Computed values

We ran HSE06-D3(BJ)//r2SCAN+rVV10 with a ωB97M-V cluster correction on the etch step (*O)SiF3 + HF(g) + H2O(g) → *OH + H2O(g) + SiF4(g) (HF breaking the last Si-O back bond, with H2O as the proton's relay; once the site has reacted with 2 HF) on α-cristobalite SiO2(101) with 4.9 × 10¹⁴ NH2 cm⁻² (supercell cross-section 1.63 nm²) (remark: not checked against measurements; the surface is metastable, as it has a lower form) and found that its relative energy of the separated products (separated reactants = 0) is 0.17 eV and its ΔE (separated reactants → adsorbed products) is -0.69 eV.

We ran RPBE//rev-vdW-DF2 on the reaction Ru(acac)2* + H* → Ru(acac)* + Hacac* on Al/Ru-terminated RuAl(110) (Hacac: acetylacetone (enol), acac: acetylacetonate) (remark: this method puts whole depositions too far uphill) and found that its reaction energy for separately adsorbed reactants and products is 0.47 eV.